Calculated properties

[r2SCAN+D3(BJ)-ATM] Sc6AlN7 (C2/m), neutral N vacancy (site 4 of 4), 42-atom cell, from the pure elements: defect formation enthalpy ΔHf = 3.46 eV
[r2SCAN+D3(BJ)] LaZnF5 (C2/c, #15), neutral La monovacancy (V_La), 28-atom cell, from the pure elements: defect formation enthalpy ΔHf = 19.10 eV
[DFT-PBEsol] KYGeS4 (P21, #4), neutral S monovacancy (V_S) (site 1 of 4), 28-atom cell, from the pure elements: defect formation enthalpy ΔHf = 1.75 eV
[DFT-HSE06] CdHg7S4Se4 (Pm, #6), neutral Hg monovacancy (V_Hg) (site 3 of 7), 32-atom cell, from the pure elements (remark: doubtful: it includes the strain energy of another functional's geometry): defect formation enthalpy ΔHf = 3.09 eV
[vdW-DF-cx] ZrCoC (P-62m, #189), neutral interstitial C (C_i), 27-atom cell, from the pure elements (remark: doubtful: it includes the strain energy of another functional's geometry): defect formation enthalpy ΔHf = -0.04 eV
[PET-OMat-S (machine-learned potential)] B6N5P (Pmm2, #25), neutral P monovacancy (V_P), 48-atom cell, from the pure elements: defect formation enthalpy ΔHf = -0.24 eV
[DFT-r2SCAN] Ga6N3P2As (Pm), neutral Ga vacancy (site 4 of 6), 24-atom cell, from the pure elements: defect formation enthalpy ΔHf = 3.36 eV
[PET-MAD-S 1.6 (machine-learned potential)] Nb3Ru (P4/mmm, #123), neutral Ru monovacancy (V_Ru), 32-atom cell, Ru-rich: defect formation enthalpy ΔHf = 3.09 eV